First-principles data

DFT-HSE06 predicts that the Cs3NaPt2(CN)8·3H2O(010) surface (space group No. 15) (outermost layer Cs (out of CsH2), subsurface Pt2C8N6, 2 N, 2 H (out of CsH2) and 4 H, from the bulk band edges) has an ionization potential of 6.45 eV. DFT-HSE06 predicts that the h-yttrium indium oxide(11-20) surface (outermost layer O, subsurface 2 O, 3 In, 2 O, O and Y6O6, from the bulk band edges) has an ionization potential of 6.64 eV. DFT-HSE06 gives the (001) surface of monoclinic SiP2O7 (space group P21/c) (ending in O over P, from the bulk band edges) an ionization potential of 12.08 eV. DFT-r2SCAN predicts that the (221) surface plane of copper tungstate (CuWO4) (space group No. 2) (outermost layer a half-occupied layer of O, subsurface a half-occupied layer of O and CuO, from the bulk band edges) has an ionization potential of 7.56 eV. DFT-HSE06 gives the Ag2CdSiTe4(001) surface (space group No. 121) (outermost layer a half-occupied layer of Ag, subsurface 2 Te, from the bulk band edges) an ionization potential of 5.03 eV. DFT-r2SCAN gives the ordered Ga0.75Al0.25N(11-1) surface (space group No. 8) (outermost layer GaAlN2, subsurface Ga2N2, from the bulk band edges) an ionization potential of 5.98 eV. r²SCAN+rVV10 predicts that the (0001) surface plane of chromium silicon telluride (CrSiTe3) (space group No. 148) (outermost layer 3 Te, subsurface Si, from the bulk band edges) has an ionization potential of 5.30 eV. DFT-HSE06 gives the ordered Mg0.25Zn0.75O(10-1) surface (space group No. 8) (outermost layer Zn2O2, subsurface MgZnO2, from the bulk band edges) an ionization potential of 7.17 eV. DFT-HSE06 gives the Bi3ScSe6(001) surface (space group No. 11) (outermost layer Se, subsurface Se, Bi and Bi, from the bulk band edges) an ionization potential of 5.92 eV. DFT-HSE06 predicts that the LuV2O6(100) surface (space group No. 2) (outermost layer O, subsurface O and V, from the bulk band edges) has an ionization potential of 7.66 eV. DFT-HSE06 gives the C9H9ClCuN5(111) surface (space group No. 2) (outermost layer H, subsurface CHCl, from the bulk band edges) an ionization potential of 6.64 eV. DFT-HSE06 predicts that the (31-3) surface of HgCdTe2 (space group Cm) (ending in HgCdTe2 over HgCdTe2, from the bulk band edges) has an ionization potential of 5.39 eV. r²SCAN+U predicts that the (110) surface of Ca3Mn2O7 (space group Cmc21) (ending in O (out of CaO) over Ca (out of CaO) and O, from the bulk band edges) has an ionization potential of 6.10 eV. DFT-r2SCAN predicts that the (10-10) surface plane of rubidium hexafluorohafnate (Rb2HfF6) (space group No. 164) (outermost layer Rb, subsurface F, from the bulk band edges) has an ionization potential of 7.90 eV. DFT-HSE06 gives the Na2Pd(NO3)4(001) surface (space group No. 14) (outermost layer a half-occupied layer of O, subsurface O, N, O, a half-occupied layer of O and Na, from the bulk band edges) an ionization potential of 8.57 eV. DFT-HSE06 predicts that the (010) surface plane of strontium gallate (SrGa2O4) (space group No. 14) (outermost layer O, subsurface 2 O, from the bulk band edges) has an ionization potential of 8.00 eV. r²SCAN+rVV10 predicts that the Ba2GeAs2(001) surface (space group No. 14) (outermost layer Ge, subsurface Ba, from the bulk band edges) has an ionization potential of 3.23 eV. DFT-HSE06 predicts that the ordered CdTe0.5Se0.5(100) surface (space group No. 115) (outermost layer CdSe, subsurface CdTe, from the bulk band edges) has an ionization potential of 5.85 eV. DFT-HSE06 predicts that the wurtz-kesterite Ag2ZnSiS4(011) surface (outermost layer a half-occupied layer of Ag, subsurface Ag and S, from the bulk band edges) has an ionization potential of 6.32 eV. DFT-HSE06 gives the (021) surface of MnSc2TeO8 (space group Cmmm) (ending in half a plane of TeO2 over O, from the bulk band edges) an ionization potential of 6.88 eV. DFT-r2SCAN gives the dysprosium aluminate perovskite(100) surface (outermost layer 2 O, subsurface Dy, from the bulk band edges) (remark: 4f levels left out) an ionization potential of 7.11 eV. DFT-r2SCAN gives the (001) surface plane of SRO (SrRuO3) (space group No. 12) (outermost layer Sr, subsurface O, from the bulk band edges) an ionization potential of 4.90 eV. r²SCAN+U gives the CuNi3O4(010) surface (space group No. 65) (outermost layer CuNiO2, subsurface O, from the bulk band edges) an ionization potential of 4.12 eV. r²SCAN+rVV10 gives the Ag2Ti2P2S11(101) surface (space group No. 62) (outermost layer 2 S, subsurface AgS3, from the bulk band edges) an ionization potential of 5.75 eV.